Calculated properties

Within HSE06 ΔSCF on r²SCAN geometries, a Ga atom (neighbours O at 1.92, 1.93, 2.00 and 2.09 Å; H at 1.56 Å; nearest metal Ga at 2.92 Å; 1.56 Å from the defect) at an O vacancy with one H 3.0 Å away (charge -1; as H on metal; the missing O was bonded to 3 Ga; the metals nearest to the vacant site are Ga at 1.0 Å, Ga at 1.8 Å, Ga at 2.5 Å, Ga at 3.0 Å and Ga at 3.2 Å) in non-crystalline Ga<sub>2</sub>O<sub>3</sub> (remark: not checked against measurements; a learned potential made the glass; metals trap two of the electrons; includes a lasting rearrangement of the glass; without the cell's charged background, about 0.2 eV higher per unit of positive charge) is found to have a core-level Ga 2p binding-energy shift (relative to its element's mean in the defect-free film) of -0.77 eV.
Within LAK ΔSCF on r²SCAN geometries, a Ga atom (neighbours O at 1.82, 1.83, 1.85 and 1.87 Å; nearest metal Ga at 3.03 Å) in amorphous indium-gallium oxide (1:5 In:Ga) (defect-free, melt-quenched sample 4) (remark: not checked against measurements; a learned potential made the glass) is found to have a core-level Ga 2p binding-energy shift (relative to its element's mean in the defect-free film) of -0.01 eV.
A Ga atom (with a share of the trapped electrons; neighbours O at 1.85, 1.92 and 2.00 Å; nearest metal Ga at 2.46 Å; 3.93 Å from the defect) at interstitial H (charge -1; as a hydroxyl; nearest metals In at 2.5 Å, In at 2.5 Å, Ga at 2.5 Å, Ga at 2.6 Å and In at 2.6 Å) in amorphous indium-gallium oxide (1:2 In:Ga) was studied in LAK ΔSCF on r²SCAN geometries (remark: not checked against measurements; a learned potential made the glass; metals trap two of the electrons, and in HSE06 such forms are almost never as stable as charge +1; without the cell's charged background, about 0.2 eV higher per unit of positive charge), where its core-level Ga 2p binding-energy shift (relative to its element's mean in the defect-free film) equals -0.60 eV.
A Ga atom (neighbours O at 1.82, 1.84, 1.84 and 1.86 Å; nearest metal Ga at 2.94 Å) in amorphous oxide with a metal composition of In:Ga:Zn = 1:3:2 (defect-free, melt-quenched sample 8) was studied in HSE06 ΔSCF on r²SCAN geometries (remark: not checked against measurements; a learned potential made the glass), where its core-level Ga 2p binding-energy shift (relative to its element's mean in the defect-free film) equals -0.28 eV.